First-principles data

monoclinic Pt3PdB2 (space group Pm, no. 6)
functional: r²SCAN
worst-axis ρ0λ: 20.1 ×10⁻¹⁶ Ω m²